DFT results

Compound	Symmetry	Method	Result
GaAl2BP4	Pm	DFT (r2SCAN)	crystallographic density D<sub>x</sub> 2.971 g cm⁻³; average nearest-neighbour interatomic distance 2.183 Å; lattice parameter a 5.285 Å; b-axis length 3.675 Å; lattice constant c 7.435 Å; ∠(a, c) of the conventional cell 90.11 degrees
CuInSc	F-43m	DFT (r2SCAN)	crystallographic density D<sub>x</sub> 6.084 g cm⁻³; average nearest-neighbour interatomic distance 2.705 Å; lattice parameter a 6.247 Å; Cu-site bond length averaged over the 8 nearest neighbours 2.705 Å
Nb<sub>3</sub>Ta<sub>4</sub>W	P4/mmm	DFT (r2SCAN)	crystallographic density D<sub>x</sub> 13.91 g cm⁻³; average nearest-neighbour interatomic distance 2.831 Å; lattice parameter a 3.277 Å; lattice constant c 13.19 Å; W-site bond length averaged over the 8 nearest neighbours 2.802 Å
F<sub>6</sub>SbSc	R-3	DFT (r2SCAN)	crystallographic density D<sub>x</sub> 3.445 g cm⁻³; average nearest-neighbour interatomic distance 2.044 Å; lattice parameter a 5.642 Å; lattice constant c 14.72 Å; Sc-site bond length averaged over the 6 nearest neighbours 2.021 Å
Au2Sn	I4/mcm	DFT-PBEsol	crystallographic density D<sub>x</sub> 13.60 g cm⁻³; average nearest-neighbour interatomic distance 2.788 Å; lattice parameter a 5.462 Å; lattice constant c 8.393 Å; Sn-site bond length averaged over the 8 nearest neighbours 2.907 Å
Mg2SnSiAs4	I-4	DFT (r2SCAN)	crystallographic density D<sub>x</sub> 4.034 g cm⁻³; average nearest-neighbour interatomic distance 2.457 Å; lattice parameter a 5.994 Å; lattice constant c 11.35 Å; Mg-site bond length averaged over the 4 nearest neighbours 2.621 Å
As<sub>2</sub>Gd<sub>6</sub>PSb<sub>3</sub>	C2/m	DFT-PBEsol	crystallographic density D<sub>x</sub> 7.794 g cm⁻³; average nearest-neighbour interatomic distance 2.925 Å; lattice parameter a 7.260 Å; b-axis length 12.57 Å; lattice constant c 7.362 Å; ∠(a, c) of the conventional cell 109.2 degrees
CN<sub>2</sub>Sn	P6<sub>3</sub>/mmc	DFT (r2SCAN)	crystallographic density D<sub>x</sub> 4.013 g cm⁻³; average nearest-neighbour interatomic distance 1.570 Å; lattice parameter a 3.891 Å; lattice constant c 10.02 Å; Sn-site bond length averaged over the 6 nearest neighbours 2.581 Å